Calculated properties

We ran HSE on interstitial H near the interface of SiO2 on the polar faces of GaN (1.8 Å into the amorphous SiO2 from interface 1, the Ga face, (0001), of GaN against SiO2, bonded to 1 O at charge +1, bonded to 1 Si at charge -1) (remark: one site in one model; includes a wider rearrangement of the stack; its depth differs with its charge; this method missed its lab check) and found that its transition level above valence band of GaN (+1/-1) is 2.53 eV, its transition level below conduction band of GaN (+1/-1) is 0.69 eV, its transition level above valence band of amorphous SiO2 (+1/-1) is 3.57 eV and its transition level below conduction band of amorphous SiO2 (+1/-1) is 3.90 eV. We ran r²SCAN on a V_N carrying 2 extra H atoms near the Al2O3/GaN(0001) heterointerface (4.1 Å deep in GaN, interface 1, Ga-face (0001) GaN/Al2O3) (remark: one site in one model; one charge is only metastable; the same calculation in HSE06 missed its lab check) and found that its transition level above valence band of GaN (+2/+1) is -0.58 eV, its transition level above valence band of GaN (+1/0) is 2.66 eV, its transition level above valence band of GaN (+1/-1) is 2.55 eV and its transition level above valence band of GaN (0/-1) is 2.44 eV.